Simulation summary

According to PBEsol, a neutral missing Al atom (site 1 of 3) in Al5Ti2 in P-1, no. 2 (28-atom cell) has a density of states within about 0.4 eV of the Fermi energy of 0.668 states/eV per atom.

According to HSE06, a neutral interstitial Cu atom in ordered Hg0.125Zn0.875S in Cm, no. 8 (32-atom cell) has a calculated maximum gap around the Fermi energy of 1.598 eV and a calculated energy separation between the highest filled and lowest empty states of 0.000 eV.

According to PET-OMat-S (machine-learned potential), Pd replacing Pt (14-fold site) in Ni4Pt3Ge4 in P3m1, no. 156 (1 in 9) has a ΔE_sub of -0.1 eV.

According to PBEsol, Mg replacing Sc in HfScSb in P4/nmm, no. 129 (1 in 8) has a density of states within about 0.4 eV of the Fermi energy of 0.736 states/eV per atom.

At the HSE06 level, NiV2Si2(0 0 1) in C2/m, no. 12 (15.2 Å film) shows a density of states within about 0.2 eV of the Fermi energy of 0.393 states/eV per atom.

According to r²SCAN+D3(BJ)-ATM, a neutral Ga vacancy (4-fold site) in Sr2MgAg4Ga3 in P-4m2 (30-atom cell, from the pure elements) has a defect formation enthalpy ΔHf of 1.5 eV.

According to HSE06, MnCrV4(1 1 0) in P4/mmm, no. 123 (6.1 Å film) has a calculated band gap of 0.0 eV.

According to HSE06+D3(BJ), Cd replacing Bi (next to 3 Bi) in sulphotsumoite (Bi3Te2S) (1 in 18) (remark: doubtful: it includes the strain energy of another functional's geometry) has a ΔE_sub of 0.9 eV.